Simulation summary

Crystal, Space group, System, Method, Result
(100) Sc2Co2Si surface, #71, 5.6 Å film, HSE, work function 3.63 eV
(10-10) NiCuSn2 surface, #164, 13.9 Å film, r²SCAN, surface energy 1.09 J/m2